Calculated properties

CdSn2As2 (R-3m) | PET-MAD-S 1.6 (machine-learned potential) | frequency of the lowest Γ-point optical mode (negative values denote imaginary frequencies): 60.26 cm⁻¹
NbCu2Al (P4/mmm) | AM05 | frequency of the lowest Γ-point optical mode (negative values denote imaginary frequencies): 152.3 cm⁻¹